Computed values

Rb3SmSc2Te6 (C2/m) / r2SCAN+rVV10 / E$_{form}$ -1.5 eV/atom
C18H12Br2 (P21/c) / r2SCAN+rVV10 / E$_{form}$ 0.0 eV/atom
BaCuIrO5 (C2/c, monoclinic) / r2SCAN+U / E$_{form}$ -1.4 eV/atom
VFePt2 (P4/mmm) / r2SCAN meta-GGA / E$_{form}$ -0.5 eV/atom
Ti2TaIr3 (Pmma) / r2SCAN meta-GGA / E$_{form}$ -0.8 eV/atom
Ni$_4$Fe$_3$Zr$_2$ (#12) / r2SCAN meta-GGA / E$_{form}$ -0.3 eV/atom
K$_2$La$_2$O$_7$B$_2$ (#14) / r2SCAN meta-GGA / E$_{form}$ -3.0 eV/atom
Ru$_2$KP$_2$ (#139) / r2SCAN meta-GGA / E$_{form}$ -0.7 eV/atom
PuNiPb$_2$O$_8$ (#65) / r2SCAN+U / E$_{form}$ -1.5 eV/atom
ZrHSeI (#160) / r2SCAN+rVV10 / E$_{form}$ -1.1 eV/atom
ScAl2Sn (I4/mmm) / r2SCAN meta-GGA / E$_{form}$ -0.3 eV/atom
Zn2Ga5 (R-3m) / r2SCAN meta-GGA / E$_{form}$ 0.1 eV/atom